Calculations on a silicon atom occupying a molybdenum lattice site (Si_Mo) in cubic BaMoO3 (1-in-8 replacement) with PBEsol+DMFT yield a largest long-lived d-shell local moment in the paramagnetic state of 1.385 Bohr magnetons and a largest instantaneous d-electron local moment of 2.108 Bohr magnetons.
With PBEsol+DMFT, we obtain for a nickel atom occupying a chromium lattice site (Ni_Cr) in WCr2 (Fd-3m) (1-in-16 replacement) a largest long-lived d-shell local moment in the paramagnetic state of 0.263 Bohr magnetons and a largest instantaneous d-electron local moment of 1.946 Bohr magnetons.
Calculations on a cadmium atom occupying a tantalum lattice site (Cd_Ta) in Ta2Co (I4/mcm) (1-in-16 replacement) with PBEsol+DMFT yield a largest long-lived d-shell local moment in the paramagnetic state of 0.107 Bohr magnetons and a largest instantaneous d-electron local moment of 1.438 Bohr magnetons.
Calculations on the (100) surface of Fe2Al (I4/mmm) (4.3 Å film) with PBEsol+DMFT yield a largest long-lived d-shell local moment in the paramagnetic state of 2.558 Bohr magnetons and a largest instantaneous d-electron local moment of 2.742 Bohr magnetons.
Calculations on Co2MgAl (I4/mmm) with PBEsol+DMFT yield a largest long-lived d-shell local moment in the paramagnetic state of 0.174 Bohr magnetons, a largest instantaneous d-electron local moment of 1.330 Bohr magnetons and a m*/m_band of 1.493.
With PBEsol+DMFT, we obtain for Cs2CoSe2F (P-3m1) a largest long-lived d-shell local moment in the paramagnetic state of 0.032 Bohr magnetons and a largest instantaneous d-electron local moment of 1.347 Bohr magnetons.
With PBEsol+DMFT, we obtain for Rb2CuAuCl2Br4 (I4/mmm) a largest long-lived d-shell local moment in the paramagnetic state of 0.000 Bohr magnetons and a largest instantaneous d-electron local moment of 0.257 Bohr magnetons.
With PBEsol+DMFT, we obtain for Pt4NiAg (P4/mmm) a largest long-lived d-shell local moment in the paramagnetic state of 0.391 Bohr magnetons, a largest instantaneous d-electron local moment of 1.078 Bohr magnetons and a m*/m_band of 1.308.
With PBEsol+DMFT, we obtain for Pd3CuO (Pm-3m) a largest long-lived d-shell local moment in the paramagnetic state of 0.091 Bohr magnetons, a largest instantaneous d-electron local moment of 0.805 Bohr magnetons and a m*/m_band of 1.177.
With PBEsol+DMFT, we obtain for the (100) face of Fe5B2 (Cmmm) (4.3 Å slab) a largest long-lived d-shell local moment in the paramagnetic state of 2.716 Bohr magnetons and a largest instantaneous d-electron local moment of 2.878 Bohr magnetons.
With PBEsol+DMFT, we obtain for an arsenic atom occupying a selenium lattice site (As_Se) (5-fold site) in MnSe (Amm2) (1-in-12 replacement) a largest long-lived d-shell local moment in the paramagnetic state of 4.767 Bohr magnetons and a largest instantaneous d-electron local moment of 4.791 Bohr magnetons.
With PBEsol+DMFT, we obtain for a germanium atom occupying an antimony lattice site (Ge_Sb) (9-fold site) in CaCo6Sb4 (P-6m2) (1-in-12 replacement) a largest long-lived d-shell local moment in the paramagnetic state of 0.279 Bohr magnetons and a largest instantaneous d-electron local moment of 1.407 Bohr magnetons.